Calculated properties

monoclinic Cu2SiS3 (biaxially strained by +3% in the (001) plane, cell otherwise fixed) was studied in PBEsol (remark: without LO-TO splitting), where its highest optical phonon frequency at Γ equals 504 1/cm.
rhombohedral RbBrF2 [R-3m, no. 166] was studied in SevenNet-l3i5 (machine-learned potential) (remark: doubtful: it relaxed to a cell whose proportions differ from the given one's by over 8%; without LO-TO splitting), where its highest optical phonon frequency at Γ equals 365 1/cm.